a-HfO₂ slab with 6.7 surface OH per nm², reaction O-H* + Hf(OiPr)4 → O-Hf(OiPr)3* + iPrOH (Hf(OiPr)4 = tetraisopropoxohafnium) at a full inhibitor layer of (dimethylamino)trimethylsilane (bound by SiMe3(NMe2) + H* → SiC3H9* + C2H7N; 2.5 per nm²), lateral cell area 1.19 nm², under 10 Pa of gas / transition-state theory on rev-vdW-DF2//r²SCAN+rVV10 (remark: not checked against measurements; a surface atom is drawn up, over an unknown barrier; crowded by its periodic images; from a constrained structure, not a true saddle; one patch of a glass that a learned potential made; the top may be a constrained point on the way into the layer; with estimated vibrations) / log10 of the rate constant of the reaction from the adsorbed state in s⁻¹ (250 °C): 0.4